Computed values

Crystal	Space group	System	Theory	Remark	Formation energy [eV]
CaTiN2	#59	V_Ti^{0}, Ti-rich	r²SCAN	-	8.7
Zr2MnPd	#123	V_Mn^{0}, Mn-rich	r²SCAN	-	1.6
LaInOSe2	#39	V_La^{0}, La-rich	r²SCAN	ends as another defect, in which one In atom has moved into the empty site	8.5
CuAlTe2	I-42d	neutral Al vacancy, Al-rich	r²SCAN+rVV10	ends as Cu on Al's site, 4.2 Å from a vacancy of Cu	1.9
Ba4CaCu2O6(CO3)	#38	V_C^{0}, C-rich	r²SCAN	-	6.3
orthorhombic MnCoSi	#62	V_Mn^{0}, Mn-rich	r²SCAN	ends as Co on Mn's site beside a vacancy of Co	2.2
ε-Ag3Sn	#59	V_Sn^{0}, Sn-rich	r²SCAN	ends as Ag on Sn's site, 4.2 Å from a vacancy of Ag	0.5
AgAl3As2Se2	#115	V_Al^{0}, Wyck. 2f, frac. coords [0.5, 0.5, 0.26], Al-rich regime	r²SCAN	ends as Ag on Al's site, 4.2 Å from a vacancy of Ag	3.6
TiSn3O8	#71	V_Ti^{0}, Ti-rich	r²SCAN	-	16.2
Ag2MgGaF7	Imma	neutral Ga vacancy, Ga-rich	r²SCAN	ends as Ag on Ga's site beside a vacancy of Ag	7.9
TiMoC2	R3m	neutral Mo vacancy, Mo-rich	r²SCAN	-	7.2
clinopyroxene magnesium metagermanate	-	V_Ge^{0}, Ge-rich	r²SCAN	-	8.9